{"compound": "conversion of adsorbed C₂H₄ and adsorbed oxygen into adsorbed CH₂CH and adsorbed OH on Ru(101̄1)", "method": "harmonic transition-state theory on RPBE//rev-vdW-DF2", "log10 of the forward rate constant in s⁻¹ (200 °C, per site at unit coverages)": 1.2, "log10 of the forward rate constant in s⁻¹ (300 °C, per site at unit coverages)": 3.3, "log10 of the forward rate constant in s⁻¹ (400 °C, per site at unit coverages)": 4.7, "log10 of the backward rate constant in s⁻¹ (300 °C, per site at unit coverages)": 6.0}
{"compound": "the reaction cyclo[CH(O)CHCHCHCH]* → cyclo[CCHCH(O)CHCH]* + H* on Mo(321)", "method": "harmonic transition-state theory on r²SCAN+rVV10//rev-vdW-DF2", "remark": "the same calculation in rev-vdW-DF2 missed its lab check on barriers", "log10 of the forward rate constant in s⁻¹ (200 °C)": 5.5, "log10 of the forward rate constant in s⁻¹ (300 °C)": 6.8, "log10 of the forward rate constant in s⁻¹ (400 °C)": 7.8, "log10 of the backward rate constant in s⁻¹ (300 °C, per site at unit coverages)": 3.8}